With r2SCAN-D4//ωB97X-D3(BJ), we obtain for the gas-phase ligand exchange GaF3 + Al(N(CH3)2)3 → Ga(N(CH3)2)F2 + Al(N(CH3)2)2F (remark: not checked against measurements) a ΔH of reaction at 298 K of -82.6 kJ/mol.

With CCSD(T)//ωB97X-D3(BJ), we obtain for the gas-phase ion-pair formation e⁻ + Si(NMe2)(OMe) → Si(OMe)⁻ + NMe2⁺ (rearranged) + e⁻ (remark: not checked against measurements) a minimum energy thermochemically required for the reaction at 0 K of 9.29 eV.

Calculations on the reaction Al* + 3 F* + 2 THF(g) → AlF3(THF)2(g) at the added Al atom (originally bonded to 5 F) on α-AlF3(01-12) with one extra AlF3 formula unit (1.92 nm² cell) with ωB97M-V//r2SCAN+rVV10 (remark: not checked against measurements) yield an overall reaction energy, normalized per atom removed of 0.78 eV.

With HSE06, we obtain for a Sn dopant on a Ga site adjacent to a N dopant on an As site in gallium arsenide (charge 0, spin 1/2, about C3v symmetry, nucleus: Sn with 1 N at 2.37 Å and 3 As at 2.67 to 2.68 Å, part of the defect, 2.37 Å from the atom with the most spin) (remark: the isotropic part lacks core polarization) an isotropic ¹¹⁹Sn hyperfine coupling constant A_iso of -8541 MHz and a ¹¹⁹Sn dipolar hyperfine coupling T (A∥ = a_iso + 2T) of -27.5 MHz.

With DD-PBE0 on HSE06 geometries, we obtain for a Ca dopant on an Al site in α-alumina (R-3c, #167) (charge +2, spin 3/2, about C3 symmetry, nucleus: Ca with 6 O at 2.16 to 2.27 Å, part of the defect, 4.12 Å from the atom with the most spin) (remark: the ground state is unsure) an eQV_zz/h for ⁴³Ca of -1.36 MHz and a Voronoi spin population of the atom of 0.040 electrons.

Calculations on the reaction Al(N(CH3)2)3* → Al(N(CH3)2)2* + N(CH3)2* on Al/Ni-terminated NiAl(110) precovered with 1.2 iPr-amd per nm² (1.64 nm² cell, iPr-amd: N,N'-diisopropylacetamidinate) with rev-vdW-DF2 (remark: this method missed its lab check on clean surfaces' barriers) yield an Ea from the adsorbed reactant of 0.82 eV and a coverage-induced shift of the transition-state energy from its clean-surface value, both relative to the gas phase of 1.05 eV.

With rev-vdW-DF2, we obtain for atomic nickel adsorbed on a freestanding monolayer of gray arsenic (remark: not checked against measurements) a neutral defect formation energy referenced to fcc Ni of 1.22 eV.

Calculations on an H atom (neighbours Ga at 1.69 Å (which has 3 O), In at 2.08 Å (5 O); nearest O at 2.53 and 2.65 Å) at an O vacancy holding one H (charge +1; as H on metal; the missing O was bonded to 2 In, 1 Ga and 1 Zn; nearest metals Ga at 1.6 Å, Zn at 2.1 Å, In at 2.4 Å, In at 2.5 Å and Ga at 3.2 Å) in amorphous InGaZnO_x (In/Ga/Zn molar ratio 4/1/1) with LAK on r2SCAN geometries (remark: such values missed their lab check, which had only other elements; a learned potential made the glass) yield a ²H QCC (C_Q) of 0.043 MHz and an asymmetry parameter η of the electric field gradient tensor of 0.67.

With PBEsol, we obtain for Mn substituting for Si at the coincidence interface of C54 TiSi2(001) with Ti-terminated TiN(111) (one solute atom per 1.38 nm², matched at 7:19 surface cells, rotated by 4.2°, TiN strained by -3.1% and -3.6%, with a the shortest axis and c the longest) (remark: the same calculation in r2SCAN missed its lab check; an idealized interface, with no sites tried inside the TiN; may depend strongly on the coverage; the host has moments that may be an artifact; the interface was relaxed in a higher electronic state; the conductor would break within itself first) a ΔW_sep per solute atom (Rice-Wang), solute on the TiN fracture surface, negative for embrittlement of 1.82 eV.

Calculations on a Ta dopant on a Zr site adjacent to a Sr dopant on a Zr site in monoclinic zirconia (P2_1/c, #14) (in its lowest form at each charge) with HSE06 (remark: the supercell may bias an open shell's anisotropy; not checked against measurements) yield a gradient of formation energy against tensile biaxial strain, (001) plane, charge -2, p-type limit (EF at VBM) of -278 meV/% and a linear coefficient of E_f(ε) for uniaxial stress in the [100] direction, ε > 0 in tension, charge state -2, εF at the VBM of -132 meV/%.

With r2SCAN, we obtain for an In atom (bonded to 6 O at 2.11 to 2.30 Å) in amorphous In-Ga-Zn oxide (In:Ga:Zn = 3:1:1) (defect-free, quenched sample 5) (remark: such values missed their lab check, which had only other elements; a learned potential made the glass) a ¹¹⁵In quadrupole coupling C_Q (eQV_zz/h) of 163 MHz and an asymmetry parameter η of the electric field gradient tensor of 0.63.

With RPBE//rev-vdW-DF2, we obtain for the reaction Al(CH3)2Cl* → Al(CH3)2* + Cl* on Al-terminated γ-TiAl(110) precovered with 6.6 I per nm² (1.37 nm² cell) (remark: the surface itself rearranges; the layer rearranges into a higher form than its reference, and a lower one may exist; an adsorbed state may be short-lived; may include a further rebuilding of the surface; the reactant is unbound in this method, so this means little) an Ea from the adsorbed reactant of 0.66 eV.

With harmonic transition-state theory on RPBE//rev-vdW-DF2, we obtain for the Ru(CH3)Cl(CO)3* + H* → RuCl(CO)3* + CH4* step on the (110) surface of RuAl with mixed Al/Ru termination (remark: a much lower path may exist) a base-10 logarithm of the per-site forward rate constant in s⁻¹ at 200 °C and unit coverages of -1.8, a base-10 logarithm of the per-site forward rate constant in s⁻¹ at 300 °C and unit coverages of 1.0, a base-10 logarithm of the per-site forward rate constant in s⁻¹ at 400 °C and unit coverages of 3.0 and a log10 of the reverse reaction rate per site in s⁻¹ at unit coverages and 300 °C of -1.3.

Calculations on a Sc dopant on a Hf site adjacent to a C dopant on an O site in hafnium oxide (Pca2_1, #29) (charge +2, at a 3-fold site of O, C1 symmetry) with RPBE at r2SCAN's lattice yield an interatomic distance d_C–O from the defect C, averaged over 2 adjacent O atoms of 1.411 Å.

Calculations on Cu on Ti's site in rutile TiO2 (P42/mnm) (net spin 2 μB at charge -1 and 1 μB at charge -2) with r2SCAN + one-dimensional multiphonon theory with HSE06 coupling (remark: depends on the cell's size; the host also self-traps holes; from an extrapolated curve; other routes probably dominate; such values missed their lab check badly, and real capture can be far faster) yield a hole capture cross-section σp at 300 K via direct multiphonon emission, defect charge q = -2 before capture of 4.5e-18 cm².

With r2SCAN+rVV10//rev-vdW-DF2, we obtain for CH2CCH2 on the Ni-terminated (100) surface of δ-Ni2Si (axes b < a < c) bearing 8.6 SiCl species per nm² (1.05 nm² cell) (remark: the same calculation in rev-vdW-DF2 missed its lab check on clean surfaces; the layer has a lower arrangement that the search missed; it binds differently on the clean surface) a coverage-induced change in adsorption energy from the clean surface (positive if weaker) of 1.73 eV.

Calculations on free-standing 1T-SnSe2 monolayer with Si at the Se site with dielectric-dependent range-separated hybrid r2SCAN (remark: the same atoms are lower as another defect; one charge is never the lowest in HSE06 (negative U); a charge is only barely stable; such values missed their lab check) yield a (0/−) charge transition level above the VBM of 2.30 eV, a (0/−) charge transition level below the CBM of 0.06 eV and an absolute (0/-1) transition level (vacuum level = 0) of -4.74 eV.

With PBEsol on HSE06 geometries, we obtain for a Hf vacancy adjacent to a Si-on-Hf antisite defect in hafnon (hafnium silicate) (charge -1, spin 1/2, about C1 symmetry, nucleus: O with 1 Si at 1.63 Å and 2 Hf at 2.11 to 2.32 Å, 2.78 Å from the atom with the most spin) a ¹⁷O Fermi contact term of -3.28 MHz, an electron–nuclear dipolar coupling constant T for ¹⁷O (A∥ = A_iso + 2T) of -6.27 MHz, an e²qQ/h for ¹⁷O of 2.59 MHz and a Voronoi spin population of the atom of 0.038 electrons.

With r2SCAN, we obtain for the H interstitial adjacent to the H interstitial in gallium antimonide (charge 0, C1 but nearly Cs symmetry, atom: one of the defect's two H, with 1 H as neighbours) a largest principal self-force constant with all other atoms frozen of 31.8 eV/Å², a second-largest eigenvalue of the single-atom Hessian (all other atoms frozen) of 0.72 eV/Å², an on-site IFC (softest axis, other atoms fixed) of 0.57 eV/Å² and a ΔZPE (H − D, harmonic approximation) of 51 meV.

With HSE06, we obtain for an O vacancy adjacent to a Hf dopant on an In site in bixbyite indium oxide (Ia-3, #206) (on the In site with 6 O neighbours at a mean 2.19 Å, net spin 1 μB at charge +2 and 0 μB at charge +1) (remark: the pair isn't bound at some charges; from an extrapolated curve; such barriers missed their lab check, and real ones can be far lower) a height of the crossing point above the initial-state minimum in the configuration coordinate diagram, electron capture at q = +2 of 0.05 eV and an electron capture barrier from Marcus theory (initial charge state +2) of 0.07 eV.

Calculations on a shorted MIM capacitor with a wurtzite Al0.75Y0.25N(0001) dielectric and Mo(110) electrodes (8 cation planes thick, ordered alloy with zigzag chains of the rarer cation, bcc Mo strained to fit the film, single domain, planes counted from the interface that the polarization points away from) with r2SCAN+rVV10 (remark: not checked against measurements; the electrode is strained by up to 5.1%; an interface reacted) yield a DOS at the Fermi level in cation layer 7 of 0.023 per eV per cation and a DOS at the Fermi level in cation layer 8 of 0.086 per eV per cation.

With harmonic transition-state theory on RPBE//rev-vdW-DF2, we obtain for bond scission N2O* → NO* + N* on Mo(110) bearing 1.1 coadsorbed toluene per nm² (1.75 nm² cell) a log10 of the reverse reaction rate per site in s⁻¹ at unit coverages and 300 °C of -7.0 and a common logarithm of the reaction probability per surface collision from the gas phase at 300 °C, layer blocking not included of 0.0.

With r2SCAN, we obtain for C11b MoSi2 with Al substituted on Si sites at the (103)[010] symmetric tilt grain boundary (most stable site, one solute atom per 0.99 nm²) a distance between the aluminum solute and its closest silicon neighbor of 2.59 Å, a distance between the aluminum solute and its closest molybdenum neighbor of 2.64 Å, a Bader partial charge of the Al impurity atom of 1.91 e and a Voronoi cell volume of the Al solute of 13.7 Å^3.

With HSE06-D3(BJ)//r2SCAN+rVV10 with a ωB97M-V cluster correction, we obtain for the etch step (*Ge)GeHF2 + H2O(g) → *GeH + GeHF2(OH)(g) (H2O breaking the last Ge-Ge back bond) on Ge(111), with one H on each top Ge atom (1.25 nm² cell) (remark: r2SCAN+rVV10 missed its lab check on barriers) an activation energy from the adsorbed state of 2.03 eV, a transition-state energy minus the sum of the isolated reactant energies of 1.74 eV, an energy barrier for the back reaction from the adsorbed product complex of 1.68 eV and an effective activation energy Ea,eff (largest rise from any state to any subsequent state, desorption included) of 2.03 eV.